DFT results

Task: estimate the RPBE//rev-vdW-DF2 result for the reaction IrCp(CO)2(g) + 5/4 NH3(g) → Ir(s) + 3/4 CpH(g) + 5/4 HCN(g) + 2 CO(g) + 3/2 H2(g) (remark: this method missed its lab check, putting depositions too far uphill).
Answer: ΔE_elec of reaction 3.61 eV, Gibbs free energy of reaction at 200 °C and 1 bar partial pressure of each gas 0.94 eV, Gibbs free energy of reaction at 300 °C and 1 bar partial pressure of each gas 0.48 eV and Gibbs free energy of reaction at 400 °C and 1 bar partial pressure of each gas 0.03 eV